DFT results

[GFN1-xTB (tight binding)] wurtzite boron phosphide (space group P63mc): VRH shear modulus G = 137.0 GPa, Young's modulus E in the Hill approximation = 321.0 GPa, elastic constant C11 = 360.9 GPa, elastic constant C12 = 76.61 GPa, elastic constant C13 = 43.23 GPa, elastic constant C33 = 417.7 GPa [experimental value: BP (F-43m): shear modulus 136 GPa, Young's modulus 324 GPa]